Simulation summary

MgZn₄Se₃Te₂ (No. 8) (+1% biaxial strain in the (001) plane) was studied in r²SCAN, where its first-shell Zn bond distance (max.) equals 2.666 Å and its out-of-plane strain ε⊥ for the (001) orientation equals -0.984 %.